First-principles data

bare RuAl (110) substrate, surface Ru atom (bonded to 6 Al and 4 Ru, and to Cl of the adsorbate; 0.1 Å above the adsorbate-free surface's top heavy atom; one of 4 alike) beside intact adsorbed ZrCl4, coverage 1.00 per nm² by r2SCAN+rVV10 → shortest Ru–Al bond length 2.57 angstrom, max. Ru-Al bond distance 2.61 angstrom, smallest bonded Ru–Ru distance 2.97 angstrom, length of the longest ruthenium–ruthenium bond 3.01 angstrom, d(Ru–Cl_ads) 2.79 angstrom